With Meep, on r²SCAN, we obtain for the Zr-Ni-Pt compound ZrNi4Pt [F-43m] a wire-grid extinction ratio at 365 nm of 34.9 dB and a wire-grid transmittance at 365 nm of 66 %.
With r2SCAN meta-GGA, we obtain for Fe2CoB2 [Cmmm] a density of 7.18 g/cm³, an energy above competing phases of 81 meV/atom, a cohesive energy of 5.47 eV/atom and a states at Fermi level of 0.62 per eV per atom.
Calculations on the nickel copper antimonide NiCuSb2 [P-3m1] with r2SCAN meta-GGA yield a width of the hyperbolic range of photon energy of 0.00 eV, a chroma C* of 8, a lightness L* of 85, a redness a* of 2, a yellowness b* of 8 and a least plasma energy over polarisations of 5.18 eV.
Calculations on the (101) surface plane of Ca-Ir-In compound CaIrIn4 [Pmma] with r2SCAN meta-GGA yield a surface energy of 0.90 J/m2.
Calculations on Al3NO3 [R-3m] with r2SCAN meta-GGA yield a density of 3.74 g/cm³, an energy above competing phases of 58 meV/atom and a cohesive energy of 6.21 eV/atom. In the lab, Al3NO3 (cubic, Fd-3m) shows a density of 3.78 g/cm³ (calculated from lattice parameter).
With HSE06 hybrid DFT, we obtain for the silver cadmium aluminum telluride AgCd2AlTe4 [I-4] a calculated least direct gap of 1.70 eV.
With r2SCAN meta-GGA, we obtain for a (101)-oriented AgCuGaInTe4 surface [I-4] a surface energy of 0.34 J/m2.
Calculations on the indium tantalum nitride InTa3N4 [Pm-3m] with DFT (PBEsol) yield a volume of 11.1 Å³/atom.